DFT results

DFT-PBEsol predicts that Ag7Cu3 [R-3m] has a density of states within about 0.4 eV of the Fermi level of 0.283 states/eV per atom. BEEF-vdW gives Sc5Ir6Sn [C2/m] a density of states within about 0.4 eV of the Fermi level of 0.357 states/eV per atom. DFT-PBEsol predicts that orthorhombic Ti$_3$Sn has a density of states within about 0.4 eV of the Fermi level of 1.139 states/eV per atom. DFT (LDA) predicts that PdAuSn8 [P2/c] has a density of states within about 0.4 eV of the Fermi level of 0.404 states/eV per atom. HSE03 predicts that a cadmium-on-indium substitution (Cd$_{\mathrm{In}}$) (site 3 of 3) in tetragonal Ba$_2$Mg$_3$In$_4$Al [P$\bar{4}$m2] (1 in every 16 substituted) has a density of states within about 0.4 eV of the Fermi level of 0.405 states/eV per atom. BLYP gives a neutral scandium-on-palladium antisite defect (Sc$_{\mathrm{Pd}}$) (4-fold site) in orthorhombic Sc$_2$HfPd$_3$Ge$_3$ [Amm2] (36-atom supercell) a density of states within about 0.4 eV of the Fermi level of 0.534 states/eV per atom. DFT-PBEsol gives a neutral carbon-on-nitrogen antisite defect (C$_{\mathrm{N}}$) in monoclinic Sc$_4$CN [P2/m] (24-atom supercell) a density of states within about 0.4 eV of the Fermi level of 0.816 states/eV per atom. DFT-PBEsol gives a neutral iridium monovacancy (V$_{\mathrm{Ir}}$) (5-fold site) in tetragonal Zr$_2$Ir$_3$PtSi$_4$ [P$\bar{4}$m2] (40-atom supercell) a density of states within about 0.4 eV of the Fermi level of 0.385 states/eV per atom. r2SCAN+SOC gives hexagonal CaLa$_2$Ag$_6$ [P6/mmm] a density of states within about 0.4 eV of the Fermi level of 0.652 states/eV per atom. DFT-HSE06 predicts that YB6 [Pm-3m] has a density of states within about 0.4 eV of the Fermi level of 0.106 states/eV per atom. DFT-PBEsol predicts that tetragonal Fe$_2$CoPt$_9$ [P4/mmm] (remark: not the ground state) has a density of states within about 0.4 eV of the Fermi level of 1.150 states/eV per atom, a spin polarisation near the Fermi level of -39.09 % and a largest spin moment on one atom of 3.228 μB. r2SCAN+SOC gives a neutral antimony monovacancy (V$_{\mathrm{Sb}}$) in orthorhombic La$_5$As$_4$Sb [Immm] (50-atom supercell) a density of states within about 0.4 eV of the Fermi level of 0.202 states/eV per atom.